First-principles data

band alignment (HSE06, as a correction to r2SCAN) predicts that the Zr$_{3}$SiO$_{8}$ (1 1 2) surface (I-42m) (against: GaAs) (remark: from the mean of two faces 1.0 eV apart) has a ΔE$_{c}$ relative to GaAs (HSE06) of 0.96 eV, a HSE06 valence band offset (hole barrier) from GaAs of 3.34 eV and a HSE06 min(CBO, VBO) vs. GaAs of 0.96 eV.
DFT-r2SCAN predicts that the (021) surface of LiBi3Si2O9 (P21/c) (remark: may be polar) has a γ$_{surf}$ of 0.6 J/m².
r2SCAN+rVV10, against HSE06's band edges predicts that As on Se's site in Cd2Zn2TeSe3 (C2) has an ionisation energy of the defect's deepest level with respect to the closer band edge of 0.34 eV, a donor level below the CBM of 1.44 eV, an acceptor CTL w.r.t. VBM of 0.34 eV, a classical capture barrier of 2.67 eV and an acceptor-related emission peak energy of 1.31 eV.
DFT-r2SCAN gives a (0 0 1) slab of yttrium germanide (Y$_{2}$Ge) (Pnma) a work function of 3.2 eV.
DFT-r2SCAN predicts that calcium cadmium phosphide (Ca$_{2}$Cd$_{2}$P$_{3}$) (C2/m) has a computed minimum direct band gap of 0.99 eV.
DFT-r2SCAN gives a neutral copper vacancy defect ($\mathrm{Vac_{Cu}}$) in Cu$_{2}$SiTeSe$_{2}$ (Imm2) a vacancy-induced change in total magnetic moment of 0.00 μ_B.
a learned potential, harmonic, on a structure that the potential relaxed and DFT didn't gives chromium titanium sulfide (CrTi$_{7}$S$_{24}$) (Cm) a minimum optical mode frequency at Γ from a machine-learning force field (MLFF, imaginary modes negative) of 80 cm-1, an ω$_{max}$(Γ) (MLIP, no LO-TO splitting) of 580 cm-1, a lowest phonon frequency at cell-doubling wavevectors from a machine-learning potential (negative if imaginary) of 23 cm-1, a wavenumber of the largest imaginary mode from a machine-learned force field (written as negative, 0 if absent) of 0 cm-1, a phonon ω$_{max}$ (MLIP) of 582 cm-1 and an average phonon frequency from a machine-learning interatomic potential of 263 cm-1.
r2SCAN+U predicts that potassium molybdenum fluoride (K$_{2}$MoF$_{5}$) (Pnma) has an enthalpy of formation of -3.0 eV atom⁻¹.
HSEsol gives Zn$_{16}$GeSi$_{16}$Sb$_{31}$ (C2) a computed electronic band gap of 0.0 eV.
r2SCAN+rVV10 predicts that zirconium tantalum nitride (ZrTaN) (P4/nmm) has a B$_{0}$ of 230 GPa.
the study of a defect (r2SCAN, along one configuration coordinate) gives silicon-site antimony ($\mathrm{Sb_{Si}}$) in SiO$_{2}$ (Ibam) a defect emission linewidth (FWHM) at T = 300 K of 0.76 eV and a Huang-Rhys factor of the defect of 16.2.
DFT-r2SCAN gives bismuth osmium oxide (Bi$_{5}$Os$_{2}$O$_{12}$) (C2/m) a maximum magnetic moment on an individual atom of 0.64 μ_B, a net magnetization of 0.00 T and an energetic preference for ferromagnetism over the lowest-lying alternative ordering of -50 meV per magnetic atom.
r2SCAN+U predicts that a (0 1 0) slab of scandium tungsten oxide (ScWO$_{4}$) (Cmmm) has a H$_{2}$O adsorption energy (ΔE$_{ads}$) at a cationic metal or metalloid center of -1.04 eV, a NH$_{3}$ adsorption energy (ΔE$_{ads}$) at a cationic metal or metalloid center of -1.13 eV and a cation-site adsorption energy of H$_{2}$O relative to that of NH$_{3}$ of 0.09 eV.
DFT-r2SCAN predicts that the (110) surface of Tl2Ru2O7 (Fd-3m) has a work function of 5.3 eV.
r2SCANh predicts that Ag24(NO4)(PO4)7 (I23) has a cell volume per atom of 13 Å³ per atom.
DFT-HSE06 gives magnesium zinc selenide (MgZn$_{3}$Se$_{4}$) (I-42m) a computed minimum direct band gap of 2.69 eV.